Computed values

## ZrSi7C8 in Pm, no. 6
DFT (PBEsol) results
transverse speed of sound in a polycrystal: 5.712 km/s
elastic Debye temperature: 849.5 K

## Cd2P2O7 in C2/m, no. 12
DFT (PBE) results
transverse speed of sound in a polycrystal: 2.864 km/s
elastic Debye temperature: 407.2 K

## PbSe in P6_3/mmc, no. 194
rev-vdW-DF2 results
transverse speed of sound in a polycrystal: 1.703 km/s
elastic Debye temperature: 182.7 K
measured: PbSe (Fm-3m): Debye temperature 138 K (200 K, calorimetric); PbSe (NaCl type, Fm-3m): transverse speed of sound 1760 m/s